Simulation summary

When a Ta substitutional on W in cubic tungsten dinitride (WN$_{2}$) in No. 227 (1/8 substitution) is calculated with PET-OMat-S (machine-learned potential), the substitution energy is -0.5 eV.
When an In substitutional on Sn in orthorhombic zirconium tin sulfide (ZrSnS$_{4}$) in No. 31 (1/4 substitution) is calculated with r2SCAN+rVV10, the substitution energy is 0.6 eV.
We ran PBEsol on a Sb substitutional on Te (site 3 of 3) in trigonal Pb$_{5}$CdSe$_{3}$Te$_{3}$ in No. 156 (1/12 substitution) and found that its substitution energy is 1.3 eV.
When Nb substituting for V in VMo3 in Fm-3m (1 in 8) is calculated with r²SCAN, the substitution energy is 0.2 eV.